Task: estimate the r²SCAN result for V_O–2F complex near the interface of a-Al$_{2}$O$_{3}$ on a-In$_{3}$GaZn$_{2}$O$_{8}$ (0.4 Å into the amorphous In3GaZn2O8 from interface 1) (remark: one site in one model; shallow levels aren't counted).
Answer: stable charge state across the a-In$_{3}$GaZn$_{2}$O$_{8}$ band gap 0.00 e

Task: estimate the r²SCAN result for an In vacancy with added 2 H near the interface of amorphous HfO2 on amorphous In3GaZn2O8 (3.2 Å into the amorphous In3GaZn2O8 from interface 1) (remark: one site in one model; shallow levels aren't counted).
Answer: stable charge state across the a-In$_{3}$GaZn$_{2}$O$_{8}$ band gap -1 e